Q: What does r²SCAN+rVV10 give for the reaction AsH3(g) → AsH2* + H* (dissociative adsorption; AsH2 goes to the Ga atom and H to the Bi atom) at two bonded surface atoms (bare Ga and bare Bi) on unpassivated clean GaAs(110) surface (1.35 nm² surface cell)?
A: The qB(reacting Bi, TS) is -0.05 e, the qB(reacting Ga, TS) is 0.67 e, the qB(reacting As, TS) is 0.40 e and the qB(reacting H, TS) is -0.24 e.

Task: estimate the r²SCAN+rVV10 on r²SCAN geometries result for an interstitial Ni atom in a-SiOₓ (x = 1.5) (charge state +2, EF at midgap, averaged over the lowest-energy site of each cell) (remark: not checked against measurements; the glass is a bond-switching model).
Answer: solution energy referenced to bulk Ni 4.80 eV and solution energy referenced to the isolated Ni atom -0.05 eV

Q: What does DFT-r2SCAN give for an O atom (bonded to 3 Ga and 1 Zn; 3.02 Å from the defect) at interstitial H (charge -1; as H on metal; nearest metals Ga at 1.6 Å, Ga at 2.7 Å, Ga at 3.2 Å, Ga at 3.2 Å and Zn at 3.4 Å) in amorphous Ga-Zn oxide (Ga:Zn = 5:1) (remark: such values missed their lab check; a learned potential made the glass; usually not the lowest form at this charge; includes a lasting rearrangement of the glass)?
A: The C_Q (e²qQ/h) of ¹⁷O is 3.48 MHz and the quadrupole asymmetry parameter η is 0.09.

Task: estimate the DFT-r2SCAN result for a W atom (bonded to 2 O at 2.10 to 2.18 Å and 8 W at 2.66 to 3.21 Å; bonded to the added O; in the electrode's outer plane) at interstitial O (1.2 Å outside the electrode's outer plane) in a stack of amorphous SiO2 between W(110) electrodes with 1.8 more O per nm² (remark: one small model of the interface; the stack has a lower, rebuilt form).
Answer: q_Bader(W) in the ground state 0.63 e

Task: estimate the TASK result for a Ge vacancy near the interface of SiO2 on Si0.5Ge0.5(001) strained to Si (2.0 Å into the Si0.5Ge0.5 from interface 2, at a site bonded to 1 Ge + 3 Si) (remark: one site in one model; one charge is only metastable; the defect moves or rebonds away from this site; includes a wider rearrangement of the stack; not converged with the cell's size; the same calculation in HSE06 missed its lab check).
Answer: Et − Ev (+2/0), Si0.5Ge0.5 -0.88 eV and Et − Ev (+1/0), Si0.5Ge0.5 -0.90 eV

Q: What does DFT-r2SCAN give for an O atom (bonded to 1 In and 3 Zn; 3.62 Å from the defect) at interstitial H (charge -1; as H on metal; nearest metals Ga at 1.6 Å, Zn at 2.4 Å, Ga at 2.8 Å, Zn at 2.9 Å and Ga at 3.0 Å) in amorphous In-Ga-Zn oxide (In:Ga:Zn = 1:4:1) (remark: such values missed their lab check; a learned potential made the glass; usually not the lowest form at this charge)?
A: The C_Q (e²qQ/h) of ¹⁷O is 2.17 MHz and the quadrupole asymmetry parameter η is 0.62.

Q: What does rev-vdW-DF2 give for the band of the antisymmetric C-H stretch of CH3 bonded to N (mixed with the antisymmetric C-H stretch of CH3 bonded to Si; the higher in wavenumber of 2 such; 2 modes per cell) at the reacting site after the step SiMe2(NMe2)2 → SiMe2(NMe2)* + NMe2* on bare α-Al2O3(0001) (1.4 nm² cell) (remark: other bonds also changed, which the equation doesn't show; the product may have lower forms)?
A: The average length of the stretching bonds is 1.099 Å.

Q: What does DFT-r2SCAN give for a monolayer of NbOI2-type NbOClBr (Cl and Br on alternate bridges, with the metals paired across Cl) (nonpolar reference, fully relaxed) (remark: not checked against measurements)?
A: The total energy minus that of the polar form is 24.49 meV per 8-atom cell.